DFT results

| Compound | Symmetry | Functional | Result |
|---|---|---|---|
| Sr2Ag5Ga3 | P-4m2 | DFT (r2SCAN) | width of the hyperbolic frequency range 0.00 eV; mean interband ε″ (800–2500 nm) 43 |
| O11SrTa2V2 | Cm | DFT (r2SCAN) | EFG V_zz (Sr) -6.20 ×10²¹ V/m²; electric field gradient asymmetry η at the strontium nucleus 0.69; Sr quadrupolar coupling constant C_Q (absolute value) 45.7 MHz; highest nuclear quadrupole resonance frequency of strontium 7.31 MHz |